{"compound": "monoclinic HfO2", "space_group": "P21/c", "system": "Nb on Hf's site next to Sr on Hf's site, charge -2, spin 1/2, about C1 symmetry, nucleus: Sr with 7 O at 2.29 to 2.47 Å, part of the defect, 3.31 Å from the atom with the most spin", "method": "HSE06", "remark": "the isotropic part lacks core polarization", "isotropic HFC of ⁸⁷Sr [MHz]": -0.14, "⁸⁷Sr anisotropic hyperfine coupling b (A∥ = a + 2b) [MHz]": -0.10}